Simulation summary

Compound, Symmetry, Case, Functional, Remark, Result
surface reaction cyclo[C(CC)CCHCHCH](ads) → cyclo[C(CC)CCCHCH](ads) + H(ads) on RuAl(110) with mixed Al/Ru termination, -, -, r²SCAN+rVV10//rev-vdW-DF2, not checked against measurements; the slab's lower magnetic state isn't used, reaction energy with each species adsorbed separately -0.08 eV
reactant complex of the gas-phase abstraction Ni(acac)2 + NH2 → Ni(CH3C(O)CHC(CH2)O)(acac) + NH3, -, quartet; acac: acetylacetonate, PW6B95-D3(BJ)//ωB97X-D3(BJ), not checked against measurements; a ground state's spin is unsure, enthalpy change from the free reactants at 298 K -63.2 kJ mol⁻¹
H3PO4-assisted hydrolysis of the Si–N bond in the silicon nitride cluster model Si(NH2)F2-N(SiH3)2 in aqueous solution, -, "microsolvated by 3 extra waters, 1 mol/L etchant, associative route", ωB97M-V/C-PCM//B3LYP-D4, "this method missed its lab check; the change with temperature is unreliable; probably overstates the barrier, as another protonated group would leave first; another of the molecules may react from a side branch more easily; ωB97M-V's Si-N barriers are far below those from measured etch rates", base-10 logarithm of the per-bond Eyring rate in s⁻¹ at 80 °C and an etchant concentration of 1 mol L⁻¹ 4.5; base-10 logarithm of the per-bond Eyring rate in s⁻¹ at 160 °C and an etchant concentration of 1 mol L⁻¹ 5.1
the reaction CH3NCHCCH2* → CH2CCHNCH2* + H* on Al/Cu-terminated θ-CuAl2(101), -, -, harmonic transition-state theory on r²SCAN+rVV10//rev-vdW-DF2, the same calculation in rev-vdW-DF2 missed its lab check on barriers, "log10(k1/s⁻¹), forward step, T = 200 °C -0.7; log10(k1/s⁻¹), forward step, T = 300 °C 1.6; log10(k1/s⁻¹), forward step, T = 400 °C 3.2; log10 of the reverse rate constant in s⁻¹ at 300 °C, per site at unit coverages 7.7"
NiSi2, Fm-3m, "oxygen trapped by the silicon vacancy, O with 1 Si and 2 Ni neighbors", r2SCAN meta-GGA, "rough, from a coarse k-mesh", Ω_rel -2.4 Å^3
rhombohedral BaTiO3, -, Li in an interstitial position (Li_i), DD-RSH-CAM, a lower state may be missing; not converged with the cell's size; this method missed its lab check on levels, "E_ZPL (hole capture, initial charge 0) 4.01 eV; dFC (hole capture, initial charge state 0) 1.22 eV; average phonon energy ⟨ħω⟩ for hole trapping at a defect of charge 0 80 meV; lower bound on the Huang–Rhys factor S for hole capture in charge state 0 15.2; classical NMP hole-capture barrier (initial charge state 0) 1.59 eV; luminescence peak if a centre of charge 0 captures a hole radiatively 2.79 eV"
o-Hf0.5Zr0.5O2(100) on a-SiO2, -, Zr atom (bonded to 7 O at 1.99 to 2.62 Å; 3.3 Å from the defect's centre; 1.5 Å into the orthorhombic Hf0.5Zr0.5O2 from the interface) at an O vacancy with added N (charge +5; 1.0 Å into the amorphous SiO2 from the interface) in a stack, PBEsol ΔSCF on HSE06 geometries, atoms' shifts narrowly missed their lab check; one small model of the interface; the alloy is an ordered stand-in; includes a wider rearrangement of the stack; atoms move off their sites; the passivant doesn't stay bonded at the defect; a final state kept from drawing electrons into an empty level, Zr 3d binding energy shift with respect to the same atom without the defect 1.02 eV; ΔEB^initial(Zr 3d) vs. the same atom without the defect 1.13 eV; core-hole screening contribution to the Zr 3d shift with respect to the same atom in the absence of the defect -0.11 eV
"aqueous GaCl2(H2O)-OGa(OH)2(H2O) + OH⁻ reaction (Ga–O cleavage, Ga2O3 cluster model)", -, "3 additional explicit water molecules, 1 M etchant, hydrolysis", ωB97M-V/C-PCM//B3LYP-D4, "this method missed its lab check; the metal has fewer neighbors than in many solids, so may react far more easily than its film; the metal may hold too few waters; ωB97M-V's barriers on metals are below measured ones; forms with a further bridge, which can be much lower, were left out", "overall free-energy barrier ΔG‡ (25 °C, largest climb from the reactants or any earlier minimum) 23.8 kJ mol⁻¹; base-10 logarithm of the per-bond Eyring rate in s⁻¹ at 25 °C and an etchant concentration of 1 mol L⁻¹ 8.6"
"bare NiSi(010), in the setting Pnma, whose b is the shortest axis", -, "surface Ni atom (bonded to 4 Si, and to Zr of the adsorbate; 0.1 Å below the adsorbate-free surface's top heavy atom) beside intact adsorbed Zr(NMe2)4, coverage 0.44 per nm²", r²SCAN ΔSCF on r²SCAN+rVV10 geometries, "its lab check passed, but had no case like this; the thin slab distorts; the surface is metastable, as it has a lower form; partly dissociated, with a bond stretched by over 18%; its calibration, in a metal, may not carry over", "Ni 2p3/2 binding energy (referenced to the Fermi level, calibrated to one measured line) 853.11 eV"
amorphous indium zinc oxide with an atomic In:Zn ratio of 1:1, -, "H atom (neighbours Zn at 1.65 Å (which has 3 O), In at 1.82 Å (4 O); nearest O at 2.72 and 2.91 Å) at an O vacancy holding one H (charge +1; as H on metal; the missing O was bonded to 1 In and 2 Zn; nearest metals Zn at 1.8 Å, In at 2.1 Å, Zn at 2.4 Å, Zn at 3.4 Å and Zn at 3.5 Å)", HSE06 on r²SCAN geometries, "such values missed their lab check, which had only other elements; a learned potential made the glass; the structure isn't a minimum in HSE06", ²H QCC (C_Q) 0.063 MHz; electric field gradient asymmetry parameter 0.54
CF4 on the GaN(0001) surface with 3/4 ML OH and 1/4 ML H2O on the top Ga atoms, -, molecularly adsorbed at 0.95 per nm², RPBE-D3//r²SCAN+rVV10, "not checked against measurements; the slab has an unscreened polarization field; the surface is metastable, as it has a lower form", adsorption energy E_ads (negative = exothermic) -0.12 eV
Eu-doped monoclinic ZrO2 (P21/c) with Eu on 12.5% of cation sites and charge-compensating vacancies on 3.12% of O sites, -, "zero external stress, random alloy modelled by one Zr28Eu4O62 SQS", DFT-LDA, -, "tr(ε^S)/3 (static, relative) 19.3; smallest principal value of εr^S (static) 16.6; intermediate principal clamped static permittivity ε^S 19.9; largest principal static dielectric constant at fixed strain 21.6"
wurtzite AlN, P63mc, "Ca on Al's site next to a vacancy of N, net spin 0 μB at charge 0 and 1 μB at charge -1", HISS, -, total mass-weighted distortion ΔQ (0/-1) 1.57 amu^½ Å; maximum ionic displacement between the 0 and -1 charge states 0.14 Å
amorphous gallium zinc oxide with an atomic Ga:Zn ratio of 2:1, -, "O atom (bonded to 3 Ga; 3.52 Å from the defect) at an O vacancy (charge +2; the missing O was bonded to 2 Ga and 1 Zn; nearest metals Ga at 1.9 Å, Ga at 2.1 Å, Zn at 2.5 Å, Ga at 3.4 Å and Ga at 3.5 Å)", r2SCAN meta-GGA, "not checked against measurements; a learned potential made the glass; without the cell's charged background, about 0.2 eV higher per unit of positive charge; with the core hole its sign may differ", initial-state O 1s core-level shift (CLS) from the mean O binding energy in the defect-free film 0.57 eV; defect-induced initial-state shift in the O 1s binding energy of the same atom -0.17 eV
I* on Ru(0001) with 4.9 pre-adsorbed I* per nm², -, lateral cell area: 1.02 nm², RPBE//rev-vdW-DF2, the same calculation in rev-vdW-DF2 missed its lab check on clean surfaces, E_ads (negative if bound) -1.75 eV; adsorption energy relative to that on the clean surface (positive = destabilized) 1.23 eV
AuAl2, Fm-3m, "suspended (111)-oriented film, 3.12 nm in thickness,, 27 atomic layers, Al termination top and bottom, bulk-truncated d12(Al–Au) = 0.87 Å", RPBE on rescaled r²SCAN geometries, not checked against measurements, excess energy with respect to bulk at 0 K 0.071 eV per atom; surface excess energy based on nominal area at 0 K 0.96 J/m^2
BAs, F-43m, "compression ∥ [110], all other σij = 0", r2SCAN meta-GGA, -, lateral strain ε_lat parallel to [001] at 12% axial shortening 2.6 %; lateral strain ε_lat parallel to [001] at 14% axial shortening 2.7 %; lateral strain ε_lat parallel to [001] at 16% axial shortening 2.8 %; lateral strain ε_lat parallel to [001] at 18% axial shortening 2.8 %; lateral strain ε_lat parallel to [001] at 18.5% axial shortening 2.6 %; lateral strain ε_lat parallel to [001] at 20% axial shortening 2.9 %
bare α-Al2O3(0001), -, "Br atom (bonded to Ti, and to Al of the surface; Br-Ti 2.63 Å, Br-surface Al 2.41 Å) of intact adsorbed TiBr4, coverage 0.73 per nm²", r²SCAN on r²SCAN+rVV10 geometries, "partly dissociated, with a bond stretched by over 18%", "Q_Bader of Br (ground state) -0.66 e; Bader charge on Br in the core-hole state, including the charge of the hole 0.04 e; number of electrons gained by the adsorbate on core-hole formation from Bader analysis, which overestimates the charge transfer 0.22"
Cu, Fm-3m, "pair of substitutional Al and Co atoms on the Cu sublattice, 108-site supercell, pair separation 4.38 Å, lattice-site separation 4.37 Å, 2 common host neighbors", PBEsol on rescaled r²SCAN geometries, the same calculation in r2SCAN missed its lab check on indium's pairs in Cu and Ag, Eb (positive if bound) 0.030 eV
V_O near the interfaces of a Hf0.5Zr0.5O2/SiO2 bilayer on Si(001), -, "2.7 Å into the amorphous SiO2 from interface 2, the first interface of SiO2 with Hf0.5Zr0.5O2, at a site bonded to 2 Si", TASK, one site in one model; one charge is only metastable; not converged with the cell's size; the same calculation in HSE06 missed its lab check, (+2/0) charge transition level above the Si VBM -0.26 eV
Ge(110) surface with all other surface sites capped by H, -, "reaction SiF4(g) → SiF3* + F* (dissociative adsorption) at two bonded surface atoms (bare Ge and bare Ge), lateral cell area of 1.36 nm²", HSE06-D3(BJ)//r²SCAN+rVV10 with a ωB97M-V cluster correction, not checked against measurements, "adsorption energy before reaction, E(adsorbed) − E(separated) -0.28 eV; reaction energy from separated reactants to product -0.61 eV"
the gas-phase oxidative addition Cu(acac) + Si2H6 → Cu(SiH3)2(acac), -, acac: acetylacetonate, ωB97X-D3(BJ), -, net charge on the Cu atom in reactant 1 by Hirshfeld partitioning 0.41 e; second-reactant Si-Si bond length for the bond that reacts 2.33 Å; Mayer bond order of the reacting Si–Si bond in the second reactant 0.95; net atomic charge of the reacting Si in reactant 2 by Hirshfeld partitioning 0.2 e
amorphous indium gallium oxide with an atomic In:Ga ratio of 1:5, -, "O atom (neighbours Ga at 1.84 Å (which has 4 O), Ga at 1.88 Å (4 O), In at 2.15 Å (4 O); 3.6 Å from the defect) at an O vacancy holding one H (charge -1; as H on metal; the missing O was bonded to 1 In and 2 Ga; nearest metals Ga at 1.4 Å, Ga at 1.6 Å, In at 2.4 Å, Ga at 2.8 Å and Ga at 3.4 Å)", HSE06 on r²SCAN geometries, "such values missed their lab check; a learned potential made the glass; metals trap two of the electrons, and in HSE06 such forms are almost never as stable as charge +1", oxygen-17 quadrupolar coupling C_Q 5.37 MHz; electric field gradient asymmetry parameter 0.86
Al_2 cluster on the bare TiSi2(001) surface of the C54 phase, -, "lowest-energy structure found, unreacted with the surface", DFT (PBEsol), "the same calculation in r2SCAN+rVV10 missed its lab check; the thin slab distorts; the surface is metastable, as it has a lower form", "E/atom above the bulk metal 0.08 eV; average binding energy per atom of the supported cluster, free-atom reference (positive = bound) 3.73 eV"
the reaction Co(iPr-dad)2* → Co(iPr-dad)* + iPr-dad* on Co/Si-terminated CoSi2(110), -, "iPr-dad: 1,4-diisopropyl-1,4-diazabutadiene", rev-vdW-DF2, -, "transition-state Co–N bond length for the bond being broken 2.42 Å; magnitude of the imaginary vibrational wavenumber at the saddle point, slab kept rigid 42 cm⁻¹; net Bader charge of the adsorbate at the transition state -1.06 e; zero-point energy correction to the forward activation energy -0.05 eV"
monoclinic HfO2, -, "W–vacancy complex (W_Hf–V_Hf), charge -1, spin 1/2, about C1 symmetry, nucleus: O with 4 Hf at 2.12 to 2.25 Å, 2.74 Å from the atom with the most spin", PBEsol on HSE06 geometries, this charge is never the stable one, ¹⁷O isotropic hyperfine coupling constant -2.02 MHz; ¹⁷O anisotropic hfi parameter (A∥ − a)/2 -3.96 MHz; ¹⁷O quadrupole coupling constant -0.57 MHz; spin density integrated over the atom's Voronoi cell 0.023 electrons
C, Fd-3m, "substitutional La dopant (La_C), charge state +1", r²SCAN + T-matrix, not checked against measurements, "lowest-lying phonon scattering resonance frequency, phase-shift derived, sharp or broad 5.3 THz"
interstitial H near the interface of SiO2 on relaxed Si0.75Ge0.25(001), -, "depth of 5.8 Å in amorphous SiO2 from interface 2, 1 O neighbor(s) in charge state +1, 1 Si neighbor(s) in charge state -1", HSE06 hybrid DFT, one site in one model; its depth differs with its charge, "integrated spin density in charge state +1 0.00 Bohr magnetons; length of the shortest bond formed by the H atom, with O, charge state +1 1.001 Å; partial charge of the hydrogen atom from intrinsic atomic orbitals, charge state +1 0.42 e"
an O vacancy holding one H in amorphous In-W oxide (In:W = 14:1), -, -, HISS, a learned potential made the glass; not checked against measurements; only 6 of 12 sites gave a value; in r2SCAN it would probably ionise first at most sites, "standard deviation over sites of the lowest single-hop barrier, charge +1, from H on metal to a hydroxyl 0.15 eV"
P-4m2 InAlP2 doped with 1.4×10²¹ cm⁻³ Cd (12.5% of the Al sites), -, "ordered alloy, periodic dopants in charge state q = 0, undoped lattice parameters from r2SCAN, w/o SOC", LAK on r²SCAN geometries, not checked against measurements; the band is ill-defined at some k-points, Fermi-surface spectral weight of the unfolded band 64 %; Cd band character at EF 6.1 %; percentage contribution of the replaced atom to the undoped band at the Fermi level 0.7 %
a bilayer of HfSSe (Se-Hf-S from the bottom) on GaSe in AbbA BcA stacking, -, "sites lettered from the bottom, anions in capitals, strained to a common lattice", r²SCAN+rVV10, not checked against measurements, perpendicular distance between facing atomic planes of neighbouring layers 3.228 Å; potential step (top vacuum minus bottom vacuum) 6.2 mV; interlayer shear mode of rigid layers 13.7 cm⁻¹; layer-breathing phonon frequency with the layers treated as rigid 26.6 cm⁻¹; interlayer electron transfer (bottom to top) 1.53 ×10¹² cm⁻²
amorphous indium gallium oxide with an atomic In:Ga ratio of 1:2, -, "O atom (bonded to 1 In and 2 Ga; 3.52 Å from the defect) at interstitial H (charge -1; as H on metal; nearest metals Ga at 1.5 Å, Ga at 2.5 Å, Ga at 3.0 Å, Ga at 3.1 Å and Ga at 3.3 Å)", r2SCAN meta-GGA, such values missed their lab check; a learned potential made the glass; usually not the lowest form at this charge, oxygen-17 quadrupolar coupling C_Q 6.38 MHz; electric field gradient asymmetry parameter 0.27